Calculated properties

DFT-PBEsol predicts that the (110) Ti3In surface [Fm-3m] (slab thickness = 4.6 Å) (remark: doubtful: the cells may differ in a second way, such as a distortion that only some of them made, so their differences needn't come from the stated change) has a film thickness t from the outermost nuclear positions of 3.288 Å and a min. internuclear distance of 2.645 Å. DFT-r2SCAN predicts that the (111) cubic titanium dihydride surface (slab thickness = 10.1 Å) has a film thickness t from the outermost nuclear positions of 9.450 Å and a min. internuclear distance of 1.900 Å. DFT-PBEsol predicts that the (100) Cs4TeHI surface [I4mm] (slab thickness = 5.6 Å) has a film thickness t from the outermost nuclear positions of 5.355 Å and a min. internuclear distance of 2.973 Å. DFT-HSE06 gives the (100) surface of RbKCaH4 [I4mm] (6.6 Å film) a film thickness t from the outermost nuclear positions of 4.600 Å and a min. internuclear distance of 2.185 Å. DFT-PBEsol gives the (11-20) KInH surface [R-3m] (slab thickness = 5.1 Å) a film thickness t from the outermost nuclear positions of 2.802 Å and a min. internuclear distance of 1.916 Å. DFT-PBEsol gives the (001) surface plane of EuH2 (europium(II) hydride) [Pnma] (slab thickness = 13.8 Å) a film thickness t from the outermost nuclear positions of 12.31 Å and a min. internuclear distance of 2.272 Å. DFT-r2SCAN predicts that the (10-10) surface plane of heterogenite-3R (HCoO2) (slab thickness = 5.8 Å) has a film thickness t from the outermost nuclear positions of 5.670 Å and a min. internuclear distance of 0.974 Å. DFT-PBEsol predicts that the (110) HoOH surface [F-43m] (slab thickness = 9.2 Å) has a film thickness t from the outermost nuclear positions of 7.768 Å and a min. internuclear distance of 2.130 Å. DFT-PBEsol gives the (100) Pd3In2As surface [Cmc2_1] (slab thickness = 17.4 Å) (remark: doubtful: the cells may differ in a second way, such as a distortion that only some of them made, so their differences needn't come from the stated change) a film thickness t from the outermost nuclear positions of 15.45 Å. DFT-r2SCAN gives the (11-20) YH2Cl surface [P6/mmm] (slab thickness = 3.8 Å) a film thickness t from the outermost nuclear positions of 2.235 Å and a min. internuclear distance of 2.091 Å. DFT-PBEsol gives the (11-20) RbLi2BiCl6 surface [R-3] (slab thickness = 13.1 Å) (remark: doubtful: the cells may differ in a second way, such as a distortion that only some of them made, so their differences needn't come from the stated change) a film thickness t from the outermost nuclear positions of 11.13 Å. DFT-HSE06 predicts that the (100) CaPtH4 surface [Immm] (slab thickness = 11.6 Å) has a film thickness t from the outermost nuclear positions of 10.18 Å and a min. internuclear distance of 1.634 Å. DFT-HSE06 gives the (010) surface of Rb2ZnAsH [P21/m] (8.4 Å film) a film thickness t from the outermost nuclear positions of 7.343 Å and a min. internuclear distance of 1.572 Å. DFT-HSE06 gives the (10-10) LiAuH2 surface [R-3m] (slab thickness = 9.1 Å) a film thickness t from the outermost nuclear positions of 8.773 Å and a min. internuclear distance of 1.622 Å. DFT-PBEsol predicts that the (010) surface of MgHgS2 [Cm] (9.4 Å film) (remark: doubtful: the cell's symmetry or starting geometry may have kept it from a lower structure) has a film thickness t from the outermost nuclear positions of 8.004 Å. DFT-r2SCAN gives the (11-20) Li2HCl surface [R-3m] (slab thickness = 8.3 Å) a film thickness t from the outermost nuclear positions of 7.263 Å and a min. internuclear distance of 1.934 Å.